* m-hafnia, Si_{Hf}–W_{Hf} complex, charge +1, spin 1/2, about C1 symmetry, nucleus: O with 1 W at 1.91 Å and 2 Hf at 2.23 to 2.28 Å, 1.91 Å from the atom with the most spin: PBEsol on HSE06 geometries isotropic hyperfine interaction with the oxygen-17 nucleus 2.05 MHz, uniaxial hyperfine constant b of the oxygen-17 nucleus (A∥ = a + 2b) -4.88 MHz, C_Q(¹⁷O) 1.93 MHz, N↑ − N↓ in the atom's Voronoi cell 0.029 electrons
* low quartz (silicon dioxide), N_{O}–Zr_{Si} complex, charge +2, spin 1/2, about C1 symmetry, nucleus: O with 1 N at 1.32 Å, 1 Si at 1.74 Å and 1 Zr at 2.89 Å, 1.32 Å from the atom with the most spin: PBEsol on HSE06 geometries isotropic hyperfine interaction with the oxygen-17 nucleus -15.1 MHz, uniaxial hyperfine constant b of the oxygen-17 nucleus (A∥ = a + 2b) -50.6 MHz, C_Q(¹⁷O) -12.0 MHz, N↑ − N↓ in the atom's Voronoi cell 0.292 electrons
* ZB indium(III) phosphide, O_{P}–O_{P} complex, charge +1, spin 1/2, about Cs symmetry, nucleus: O with 3 In at 2.21 Å, part of the defect, 3.05 Å from the atom with the most spin: HSE06 (remark: this charge is never the stable one) isotropic hyperfine interaction with the oxygen-17 nucleus -48.1 MHz, uniaxial hyperfine constant b of the oxygen-17 nucleus (A∥ = a + 2b) -5.41 MHz, C_Q(¹⁷O) 5.17 MHz, quadrupolar asymmetry parameter η_Q 0.00, N↑ − N↓ in the atom's Voronoi cell 0.056 electrons, net s-electron spin within the atom's projector augmented-wave sphere 0.006 electrons
* ordered Hf₀.₅Zr₀.₅O₂ [Pc, monoclinic], La_{Zr}–W_{Hf} complex, polar orthorhombic phase, Hf and Zr in alternate (001) planes, charge -2, spin 3/2, about C1 symmetry, nucleus: O with 2 Zr at 2.01 to 2.14 Å and 1 W at 2.06 Å, 2.06 Å from the atom with the most spin: PBEsol on HSE06 geometries isotropic hyperfine interaction with the oxygen-17 nucleus -3.29 MHz, uniaxial hyperfine constant b of the oxygen-17 nucleus (A∥ = a + 2b) 1.96 MHz, N↑ − N↓ in the atom's Voronoi cell 0.117 electrons